Computed values

When Pt3Se6Te2V (P3m1) (ε_[11-20] = +1%, uniaxial) is calculated with HSE06+D3(BJ), the magnetization M is 0.14 μB per atom.

When CoFe5 (Amm2) is calculated with DFT (r2SCAN) (remark: doubtful: it relaxed to a cell whose proportions differ from the given one's by over 8%), the magnetization M is 2.62 μB per atom.

We ran DFT-PBEsol on Mn2MoN (R-3m) (remark: not the ground state) and found that its magnetization M is 0.71 μB per atom.

We ran DFT (r2SCAN) on FeRu4Zr (F-43m) and found that its magnetization M is 0.96 μB per atom.

We ran DFT (r2SCAN) on Au2Ti (I4/mmm) and found that its magnetization M is 0.18 μB per atom.

We ran hybrid DFT (HSE06) on Co8FeGa4Mn3 (Pm-3m) and found that its magnetization M is 1.47 μB per atom.

When SSe6TeV4 (Cm) is calculated with rev-vdW-DF2, the magnetization M is 0.29 μB per atom.

When Al4Mn3Ni (Pmmm) is calculated with DFT-PBEsol, the magnetization M is 0.59 μB per atom.

When FeLaO3 (orthorhombic perovskite, Pnma) is measured, the saturation moment per atom is 0.0088 μB (single crystal, in a saturating field, weak ferromagnetic moment of canted antiferromagnet, bulk). When FeLaO3 (P4mm) is calculated with hybrid DFT (HSE06), the magnetization M is 0.00 μB per atom.

When Sr2MnReO6 (double perovskite, P21/c) at ambient pressure is measured, the saturation moment per atom is 0.28 μB (4.2 K, at 5 T). When Sr2MnReO6 (Fm-3m) (at 16 GPa) is calculated with AM05+SOC (remark: doubtful), the magnetization M is 0.10 μB per atom.

When AuCo4Ga5 (P4/mmm) is calculated with WC, the magnetization M is 0.08 μB per atom.

We ran r²SCAN-L on MnNi6Zn (P-6m2) and found that its magnetization M is 0.79 μB per atom.